tetragonal SiYZn3 (space group I4mm, #107) by r2SCAN meta-GGA → volume-normalised absorption cross-section of a small spherical particle in water over 400–700 nm 12 μm²/μm³, volume-normalised absorption cross-section of a small spherical particle in water over 700–1350 nm 5.2 μm²/μm³
tetragonal Ag4Al8CaSi (space group P4mm, #99) by r2SCAN meta-GGA → volume-normalised absorption cross-section of a small spherical particle in water over 400–700 nm 11 μm²/μm³, volume-normalised absorption cross-section of a small spherical particle in water over 700–1350 nm 7.6 μm²/μm³
trigonal C2Sc3Te2Y (space group P3m1, #156) by r2SCAN meta-GGA → volume-normalised absorption cross-section of a small spherical particle in water over 400–700 nm 13 μm²/μm³, volume-normalised absorption cross-section of a small spherical particle in water over 700–1350 nm 4.6 μm²/μm³
trigonal Ag2Cl9PbRb3 (space group P-3m1, #164) by r2SCAN+rVV10 → volume-normalised absorption cross-section of a small spherical particle in water over 400–700 nm 9.8 μm²/μm³, volume-normalised absorption cross-section of a small spherical particle in water over 700–1350 nm 26 μm²/μm³
monoclinic AgSi2Sr2 (space group C2/m, #12) by r2SCAN meta-GGA → volume-normalised absorption cross-section of a small spherical particle in water over 400–700 nm 15 μm²/μm³, volume-normalised absorption cross-section of a small spherical particle in water over 700–1350 nm 7.0 μm²/μm³
hexagonal AuHf6Sn2 (space group P-62m, #189) by r2SCAN meta-GGA → volume-normalised absorption cross-section of a small spherical particle in water over 400–700 nm 16 μm²/μm³, volume-normalised absorption cross-section of a small spherical particle in water over 700–1350 nm 4.7 μm²/μm³
tetragonal Sb2SiTiZr4 (space group I4/mcm, #140) by r2SCAN meta-GGA → volume-normalised absorption cross-section of a small spherical particle in water over 400–700 nm 15 μm²/μm³, volume-normalised absorption cross-section of a small spherical particle in water over 700–1350 nm 5.8 μm²/μm³
tetragonal LaPtRhSn2 (space group P4/nmm, #129) by r2SCAN meta-GGA → volume-normalised absorption cross-section of a small spherical particle in water over 400–700 nm 19 μm²/μm³, volume-normalised absorption cross-section of a small spherical particle in water over 700–1350 nm 6.4 μm²/μm³
orthorhombic B4Nb2Ti (space group Immm, #71) by r2SCAN meta-GGA → volume-normalised absorption cross-section of a small spherical particle in water over 400–700 nm 12 μm²/μm³, volume-normalised absorption cross-section of a small spherical particle in water over 700–1350 nm 5.0 μm²/μm³
ScV6Ge6 (space group P6/mmm) by r2SCAN meta-GGA → volume-normalised absorption cross-section of a small spherical particle in water over 400–700 nm 13 μm²/μm³, volume-normalised absorption cross-section of a small spherical particle in water over 700–1350 nm 4.9 μm²/μm³
tetragonal P3SeY4 (space group I4/mmm, #139) by r2SCAN meta-GGA → volume-normalised absorption cross-section of a small spherical particle in water over 400–700 nm 9.8 μm²/μm³, volume-normalised absorption cross-section of a small spherical particle in water over 700–1350 nm 15 μm²/μm³
cubic AgInMgY (space group F-43m, #216) by r2SCAN meta-GGA → volume-normalised absorption cross-section of a small spherical particle in water over 400–700 nm 14 μm²/μm³, volume-normalised absorption cross-section of a small spherical particle in water over 700–1350 nm 6.4 μm²/μm³